HfZr2Ti6CN2 (Cm) / PET-OMat-S (machine-learned potential) / formation energy: -0.8 eV/atom
ordered PdNi2Zn0.5Cd2.5 (No. 139), at 4.5 GPa / r2SCAN / change in volume: -3.067 %
ordered Cs0.25Rb0.75HSe (No. 1) / PBEsol / volume: 29 Å³/atom
ZrCu5Ga (P4/mmm) / PBEsol / formation energy: 0.1 eV/atom
ordered CaGaAlSe1.5S2.5 (No. 1) / PET-OMat-S (machine-learned potential) / volume: 25 Å³/atom
CaIrGaZn (No. 160) / LDA / density of states within about 0.2 eV of the Fermi level: 0.549 states/eV per atom / mean Fermi velocity: 4.708 10⁵ m/s
VMo (Fd-3m) / PBEsol / density of states within about 0.2 eV of the Fermi level: 0.794 states/eV per atom / mean Fermi velocity: 5.596 10⁵ m/s
TaAl2 (No. 63) / TM / density of states within about 0.2 eV of the Fermi level: 0.328 states/eV per atom